formula  system  method  remark  energy required for removal at the least strongly held site found, any ligands being taken from the surface [eV]
GaN(0001), with OH on three in four of the top Ga atoms and H2O on the rest, after replacing 8.6 OH per nm² by Cl  removal of one surface atom as GaCl3(g), 1.05 nm² cell  r2SCAN+rVV10  not checked against measurements; a rebuilt layer, which a real surface needn't reach; an upper bound; the polar slab has an unscreened field; the starting surface has a lower form  4.04
Ge(100)-(2×1) passivated with one Cl per dimer atom, in which 4.7 Cl/nm² have been swapped for F  removal of one surface atom as GeF4(g), surface area of 1.28 nm² per cell  RPBE//r2SCAN+rVV10  not checked against measurements; an upper bound  2.12
diamond(100)-(2×1), with one H on each dimer atom, after replacing 7.9 H per nm² by F  removal of one surface atom as CF4(g), surface area of 1.01 nm² per cell  r2SCAN+rVV10  not checked against measurements; an upper bound  8.36
mixed H/I-terminated Si(110), made from the one-H-per-top-Si-atom surface by replacing 4.8 H per nm² with I  removal of one surface atom as SiI4(g), surface area of 1.25 nm² per cell  RPBE//r2SCAN+rVV10  not checked against measurements; an upper bound  3.44
Br-covered Nb(110) at a coverage of 1.1 Br atoms/nm², starting from the clean surface  removal of one surface atom as Nb(g), surface area of 0.92 nm² per cell  r2SCAN+rVV10  not checked against measurements; an upper bound  8.01
H-terminated 4H-SiC(000-1) (one H per top C atom) after adsorption of 24.4 O per nm²  removal of one surface atom as SiO(g), surface area of 0.98 nm² per cell  r2SCAN+rVV10  not checked against measurements; a rebuilt layer, which a real surface needn't reach; an upper bound; on the hexagonally stacked one of this polytype's two terraces  8.56
initially bare ZrN(100), after replacing 7.2 N per nm² by 3 F each  removal of one surface atom as ZrF4(g), 0.84 nm² cell  RPBE//r2SCAN+rVV10  not checked against measurements; a rebuilt layer, which a real surface needn't reach; an upper bound; its electronic state is in doubt  -0.50
initially bare α-Al2O3(1-102), after adsorbing 6.6 HF per nm²  removal of one surface atom as AlF3(g), 1.22 nm² cell  RPBE//r2SCAN+rVV10  not checked against measurements; an upper bound  3.12
N-adsorbed NiAl(110) (θ = 13.0 N/nm², initially adsorbate-free surface)  removal of one surface atom as Ni(g), surface area of 0.92 nm² per cell  rev-vdW-DF2//r2SCAN+rVV10  not checked against measurements; a rebuilt layer, which a real surface needn't reach; an upper bound; its electronic state is in doubt; r2SCAN+rVV10's magnetism here may be an artefact  5.49
C54-type TiSi2(001), clean and reconstructed, after I adsorption at 11.5 nm⁻²  removal of one surface atom as SiI4(g), surface area of 1.57 nm² per cell  r2SCAN+rVV10  not checked against measurements; a rebuilt layer, which a real surface needn't reach; an upper bound; r2SCAN+rVV10's magnetism here may be an artefact  1.09
originally adsorbate-free (001) facet of anatase TiO2 after an uptake of 3.1 HF per nm²  removal of one surface atom as H2O(g), surface area of 1.28 nm² per cell  rev-vdW-DF2//r2SCAN+rVV10  not checked against measurements; a rebuilt layer, which a real surface needn't reach; an upper bound; the starting surface has a lower form  0.84
O-covered Ta(110) at a coverage of 4.3 O atoms/nm², starting from the clean surface  removal of one surface atom as TaO2(g), surface area of 0.92 nm² per cell  rev-vdW-DF2//r2SCAN+rVV10  not checked against measurements; an upper bound  9.35
F-covered Pd(111) at a coverage of 3.8 F atoms/nm², starting from the clean surface  removal of one surface atom as PdF2(g), surface area of 0.79 nm² per cell  RPBE//r2SCAN+rVV10  not checked against measurements; an upper bound; its electronic state is in doubt; r2SCAN+rVV10's magnetism here may be an artefact  2.51
H-covered buckled-dimer Si0.5Ge0.5(100)-p(2×2) (8.2 H per nm², starting from the bare surface)  removal of one surface atom as GeH4(g), surface area of 1.23 nm² per cell  HSE06//r2SCAN+rVV10  not checked against measurements; a rebuilt layer, which a real surface needn't reach; an upper bound; its electronic state is in doubt; one random arrangement of the alloy  4.25
tetragonal SrTiO3(001) (TiO2 termination), clean at the outset, carrying 5.0 adsorbed HCl per nm²  removal of one surface atom as H2O(g), surface area of 1.21 nm² per cell  RPBE//r2SCAN+rVV10  not checked against measurements; a rebuilt layer, which a real surface needn't reach; an upper bound  0.65
(010) face of orthorhombic NiSi (Pnma, b shortest), initially bare, with sulfur adsorbed at an areal density of 0.9 atoms nm⁻²  removal of one surface atom as SiS(g), surface area of 1.13 nm² per cell  rev-vdW-DF2//r2SCAN+rVV10  not checked against measurements; a rebuilt layer, which a real surface needn't reach; an upper bound; the starting surface has a lower form  4.39
surface formed by adsorbing HCl on bare GaAs(110) at an areal density of 4.4 nm⁻²  removal of one surface atom as GaCl3(g), surface area of 1.35 nm² per cell  r2SCAN+rVV10  not checked against measurements; an upper bound  3.75
O-adsorbed InP(110) (θ = 2.0 O/nm², initially adsorbate-free surface)  removal of one surface atom as PO(g), surface area of 1.47 nm² per cell  HSE06//r2SCAN+rVV10  not checked against measurements; a rebuilt layer, which a real surface needn't reach; an upper bound  5.05
hydroxylated bixbyite Y2O3(111), with 3.1 bridging OH per nm², after adsorbing 4.1 HCl per nm²  removal of one surface atom as YCl3(g), 1.94 nm² cell  r2SCAN+rVV10  not checked against measurements; a rebuilt layer, which a real surface needn't reach; an upper bound  7.30
I-covered Ru(10-10) at a coverage of 6.5 I atoms/nm², starting from the clean surface  removal of one surface atom as Ru(g), surface area of 0.92 nm² per cell  RPBE//r2SCAN+rVV10  not checked against measurements; an upper bound; its electronic state is in doubt; r2SCAN+rVV10's magnetism here may be an artefact  6.66